According to r2SCAN+rVV10, the etch reaction Co(s) + 2 CH3COOH(g) → Co(CH3COO)2(g) + H2(g) of crystalline Co [P63/mmc] (remark: another spin state is close in energy) has an overall reaction energy per atom removed of 1.16 eV.
At the HSE06-D3(BJ)//r2SCAN+rVV10 level, the etch reaction ZrF4(s) + 2 H2(g) → ZrH2F2(g) + 2 HF(g) of ZrF₄ in its bulk form [C2/c] (remark: only r2SCAN+rVV10 has a lab check's verdict) shows an overall reaction energy per atom removed of 6.54 eV.